Simulation summary

When the reaction O-H* + Mo(MeCp)(CO)2(NO) → O-Mo(CO)2(NO)* + MeCpH (Mo(MeCp)(CO)2(NO) = dicarbonyl(methylcyclopentadienyl)(nitrosyl)molybdenum) at a full inhibitor layer of (dimethylamino)trimethylsilane (bound by SiMe3(NMe2) + H* → SiC3H9* + C2H7N; 2.8 per nm²), less one molecule per cell, on OH-terminated amorphous SiO2 (4.1 OH nm⁻²) (A = 1.45 nm², P = 10 Pa) is calculated with transition-state theory on ωB97M-V//r2SCAN+rVV10 (remark: not checked against measurements; from a constrained structure, not a true saddle; includes a rearrangement of the surface; one patch of a glass that a learned potential made; the slab has a lower form; with estimated vibrations), the log10 of the net rate per site in s⁻¹, ignoring competing reactions (150 °C) is -7.8, the log10 of the net rate per site in s⁻¹, ignoring competing reactions (250 °C) is -6.5 and the log10 of the net rate per site in s⁻¹, ignoring competing reactions (350 °C) is -5.7.